Calculated properties

We ran BEEF-vdW on tetragonal IrRh3Co4Al8 (#123) and found that its electronic density of states near the Fermi level (within about 0.4 eV) is 0.372 states/eV per atom, its spin polarization near the Fermi level is 13.46 %, its largest local magnetic moment (spin contribution) is 0.455 Bohr magnetons and its mixing energy relative to RhCoAl2 and IrCoAl2 in the P4/mmm structure is 3.792 meV/atom.